DFT results

compound; space group; method; superconducting critical temperature T_c from the isotropic Eliashberg equations [K]
Na₂PtH₅; P4/mmm, No. 123; isotropic Eliashberg theory in r2SCAN; 0.0
LiMg₄Sn₂B₆; P3̄m1, No. 164; isotropic Eliashberg theory in r2SCAN; 6.7